Calculated properties

- vitreous Zr2Al2O7, reaction Zr-O + NH3 → Zr-NH2 + H-O of one molecule with one Zr-O bond, at one 2.02 Å bond picked as typical, with the attacked Zr bonded to 7 O, and the leaving O to 1 Al and 2 Zr at angles of 106° and 121° to the bond: transition-state theory on r2SCAN+rVV10 (remark: not checked against measurements; a learned potential made the glass; other bonds change too; the search is unsure in glasses with a metal; the attacked bond doesn't fully break; includes a lasting rearrangement of the glass; no tunnelling or back reaction) log10 of the rate per bond in s⁻¹ (in equilibrium with the gas at 1 bar, 400 °C) -20.0, log10 of the rate per bond in s⁻¹ (in equilibrium with the gas at 1 bar, 900 °C) -9.5
- CeO2 (Fm-3m), cleavage on the (311) plane, fluorite-type structure, cut between atomic planes 0.82 Å apart, with O outermost on both sides: HSE06 on r2SCAN geometries (remark: not checked against measurements; the clean faces are a reconstruction, which may need heat to form) relaxed work of separation (both faces together, in the 1×1 cell) 2.51 J/m²
- 4H-SiC (P6_3mc), pair made of a B substitutional on C and a Sc substitutional on Si, 4H polytype, charge -1, spin 1/2, on the hexagonal site of C and the quasi-cubic site of Si, about Cs symmetry, nucleus: C with 4 Si at 1.87 to 1.89 Å, 2.97 Å from the atom with the most spin, mean of 2 alike: DD-PBE0 on HSE06 geometries isotropic ¹³C hyperfine coupling a 7.08 MHz, axial ¹³C hyperfine coupling b (A∥ = a + 2b) 1.83 MHz, net spin on the atom (in its Voronoi cell) 0.015 electrons
- alpha-quartz GeO2, pair made of an Al substitutional on Ge and a P substitutional on Ge, charge +1, spin 1/2, about C1 symmetry, nucleus: Al with 4 O at 1.69 to 1.85 Å, part of the defect, 1.85 Å from the atom with the most spin: PBEsol on HSE06 geometries (remark: HSE06, which gave the structure, may spread the hole too far; the isotropic part lacks core polarization) isotropic ²⁷Al hyperfine coupling a -25.4 MHz, axial ²⁷Al hyperfine coupling b (A∥ = a + 2b) 0.37 MHz
- α-cristobalite SiO2(101) with 4.9 Q³ silanols/nm², Cl atom (in Cl2H2O2V; bonded to V) of the adsorbed product of the step O-VOCl2* + H2O → O-VCl2(OH)2* (earlier: VOCl3 binds at O-H and loses Cl as HCl), coverage 0.61 per nm²: PBEsol ΔSCF on r2SCAN+rVV10 geometries (remark: not checked against measurements; the product may have lower forms) core-level Cl 2p3/2 binding-energy shift (relative to Cl bonded to V in gaseous VOCl3) -1.09 eV
- clean GaAs(111)B-2×2, reaction HCl(g) → Cl* + H* (dissociative adsorption) at two atoms of one trimer (bare As and bare As), 1.66 nm² cell: rev-vdW-DF2//r2SCAN+rVV10 (remark: r2SCAN+rVV10 missed its lab check on barriers; a lower path may exist) activation barrier (from the adsorbed state) 1.28 eV, transition-state energy (relative to the separated reactants) 0.97 eV, reverse barrier 0.03 eV
- Ta5N6 (P6_3/mcm), Os substitutional on Ta, the lowest of the inequivalent sites: optB86b-vdW on r2SCAN geometries (remark: not checked against measurements) solution energy (against bulk Os and bulk Ta) 3.81 eV
- NH2 adsorbate on hydroxylated α-phase Al2O3(0001) with surface densities of 5.1 nm⁻² terminal OH and 5.1 nm⁻² bridging OH, coverage 0.73 per nm², reacted: NH3 (with H from the surface, unbound): r2SCAN+rVV10 (remark: not checked against measurements; other products may be lower) reactive adsorption energy from the gas (negative if exothermic) -1.56 eV
- aqueous In(OH)2(H2O)-AsH2 + HF reaction (In–As cleavage, InAs cluster model), 2 further explicit waters, etchant at 1 mol/L, a path on which the metal first binds the new group: r2SCAN-D4/SMD//B3LYP-D4 (remark: this method missed its lab check; includes the metal's uptake of water; the metal may hold too few waters) Gibbs energy of the product complex relative to the separated reactants (25 °C) 14.8 kJ/mol
- thermal ALD of ZrAl3 on Al-terminated D023-ZrAl3(110) from Zr(N(CH3)2)3Cp, then Al(C2H5)3, doses: 10 Pa for 2 s then 100 Pa for 10 s, with 5 s purges: a mean-field microkinetic model on optB88-vdW//rev-vdW-DF2 (worse than guessing on published processes) (remark: this model missed its lab check; the model has no sink for the precursor's carbon, so any that stays limits growth; the cycles deposit an excess of the co-reactant's metal, with solid C favoured; the co-reactant alone keeps depositing its own metal) net Al growth per cycle (400 °C) 37 atoms/nm², net Zr growth per cycle (400 °C) 0.00 atoms/nm²
- monoclinic HfO2, pair made of a Nb substitutional on Hf and a Si substitutional on Hf, net spin 1 μB at charge 0 and 2 μB at charge -1, in a metastable form at charge 0: DD-r2SCAN (remark: from an extrapolated curve; such barriers missed their lab check, and real ones can be far lower) classical capture barrier from the configuration-coordinate curves (electron capture at charge 0) 0.27 eV
- V_O defect in the vicinity of the interface between HfO2/SiO2 and Si0.75Ge0.25(001) coherently strained to Si, 2.6 Å into the amorphous SiO2 from interface 1, the upper (001) face of Si0.75Ge0.25 against SiO2, total charge 0, reaction: among the atoms of Si-Si + H2O, a step that breaks Si-H and O-H and forms Si-H and O-H: HISS (remark: one path at one site in one model; a more direct path may be much lower; not checked against measurements) energy of the transition state relative to the neutral site alone and H2O in the gas 0.25 eV